Simulation summary

Compound & Space group & System & Theory & Remark & Result \\
\hline
HfMoS$_4$ & - & atomically thin sheet & LDA (VWN) & - & average DOS within approximately ±0.2 eV of the Fermi level 0.515 states/eV per atom \\
Ti2Se & P-3m1 & - & PBEsol & doubtful & average DOS within approximately ±0.2 eV of the Fermi level 0.443 states/eV per atom \\
CsCl-type CaTl & - & applied [001]–[110] shear of +3.38% & LDA & - & average DOS within approximately ±0.2 eV of the Fermi level 0.473 states/eV per atom; ⟨v$_F$⟩ 8.974 10⁵ m/s; strain energy 3.669 meV per atom; shearing stress (τ) 1.309 GPa \\
orthorhombic Fe$_4$Co$_3$Ni & Pmm2 & - & PBE & - & average DOS within approximately ±0.2 eV of the Fermi level 0.970 states/eV per atom; spin polarization near E$_F$ -62.43 %; maximum local spin moment 2.567 μ_B \\
orthorhombic Sc$_4$Fe$_2$InAl & Pmmm & - & PBEsol & - & average DOS within approximately ±0.2 eV of the Fermi level 0.381 states/eV per atom \\
Ge2SiC & P3m1 & at 0.5 GPa & LDA & - & average DOS within approximately ±0.2 eV of the Fermi level 0.403 states/eV per atom; ⟨v$_F$⟩ 6.629 10⁵ m/s \\
SiGe & P63/mmc & - & r2SCAN & - & average DOS within approximately ±0.2 eV of the Fermi level 0.347 states/eV per atom \\
tetragonal RhCuAl$_4$ & I422 & - & PW91 & doubtful & average DOS within approximately ±0.2 eV of the Fermi level 0.365 states/eV per atom \\
orthorhombic CrB & - & -1% uniaxial strain parallel to [010] & PBEsol & - & average DOS within approximately ±0.2 eV of the Fermi level 0.667 states/eV per atom; ⟨v$_F$⟩ 3.402 10⁵ m/s; strain energy 1.447 meV per atom; uniaxial stress (tension positive) -5.747 GPa \\
C15 HfCo2 & Fd-3m & - & LDA & doubtful: the average over energy may be far from the value at the Fermi level itself, and can even change the other way & average DOS within approximately ±0.2 eV of the Fermi level 1.452 states/eV per atom \\
CoSnH3 & Cmcm & +3% uniaxial strain along [001] & r2SCAN+rVV10 & - & average DOS within approximately ±0.2 eV of the Fermi level 0.372 states/eV per atom \\
cubic TaNbCo$_4$ & F$\bar{4}$3m & in the ferromagnetic phase & PBEsol & - & average DOS within approximately ±0.2 eV of the Fermi level 1.501 states/eV per atom; spin polarization near E$_F$ -5.71 % \\
Tl4C3 & R-3m & - & PW91 & - & average DOS within approximately ±0.2 eV of the Fermi level 0.182 states/eV per atom \\
Co3GeSnS2 & R-3m & -1.5% biaxial strain in the (0001) plane, other dimensions held & PBEsol & - & average DOS within approximately ±0.2 eV of the Fermi level 0.624 states/eV per atom; maximum local spin moment 0.000 μ_B; strain energy 5.958 meV per atom; mean in-plane stress (negative in compression) -4.579 GPa \\
rhombohedral PtTe & R$\bar{3}$m & - & PBE+D3(BJ) & - & average DOS within approximately ±0.2 eV of the Fermi level 0.472 states/eV per atom; ⟨v$_F$⟩ 8.422 10⁵ m/s \\
rhombohedral Hf$_2$Ti$_2$CN$_3$ & R3m & - & r2SCAN & - & average DOS within approximately ±0.2 eV of the Fermi level 0.350 states/eV per atom \\
monoclinic Pt$_2$PdNiSi$_4$ & Pm & pressure: 12 GPa & r2SCAN & - & average DOS within approximately ±0.2 eV of the Fermi level 0.241 states/eV per atom \\
tetragonal PtZnAl$_4$ & I422 & -1.6% uniaxial strain parallel to [001] & LDA & - & average DOS within approximately ±0.2 eV of the Fermi level 0.342 states/eV per atom; strain energy 2.379 meV per atom; uniaxial stress (tension positive) -3.179 GPa \\
CsCuVN2 (cesium copper vanadium nitride) & P-4m2 & in the RbCuVN2 lattice & PBEsol & - & average DOS within approximately ±0.2 eV of the Fermi level 0.489 states/eV per atom; spin polarization near E$_F$ 1.37 % \\
TiSeTe & - & atomically thin sheet & rSCAN & - & average DOS within approximately ±0.2 eV of the Fermi level 0.362 states/eV per atom \\
Sn$_2$HfTe$_4$Se$_2$ & - & atomically thin sheet, lattice parameters set to Sn$_2$GeTe$_4$Se$_2$ values & r2SCAN & - & average DOS within approximately ±0.2 eV of the Fermi level 0.272 states/eV per atom \\
trigonal Co$_2$Pd & P$\bar{3}$m1 & -3% equibiaxial strain in (0001) & LDA (VWN) & - & average DOS within approximately ±0.2 eV of the Fermi level 0.797 states/eV per atom; ⟨v$_F$⟩ 4.086 10⁵ m/s; spin polarization near E$_F$ -52.17 %; maximum local spin moment 1.723 μ_B \\
Heusler TaRu$_2$Al & - & - & PW91 & doubtful & average DOS within approximately ±0.2 eV of the Fermi level 0.031 states/eV per atom \\
hcp Cd & P63/mmc & at 1.5 GPa & PW91 & - & average DOS within approximately ±0.2 eV of the Fermi level 0.217 states/eV per atom; ⟨v$_F$⟩ 14.26 10⁵ m/s \\